Crystal, Space group, Case, Functional, Remark, A_iso(¹⁷⁷Hf) [MHz], ¹⁷⁷Hf anisotropic hyperfine parameter b (A∥ = a + 2b) [MHz]
monoclinic hafnium oxide, "P2_1/c, no. 14", "pair made of an Y substitutional on Hf and Li at an interstitial site (Y(Hf)–Li(i)), charge -1, spin 1/2, about C1 symmetry, nucleus: Hf with 7 O at 2.06 to 2.27 Å and 1 Li at 2.44 Å, with the most spin", r2SCAN on HSE06 geometries, "hardly checked against measurements for such a metal; this charge is never the stable one; the orbital term is left out, and may be large; the isotropic part lacks core polarization", -4.67, 6.17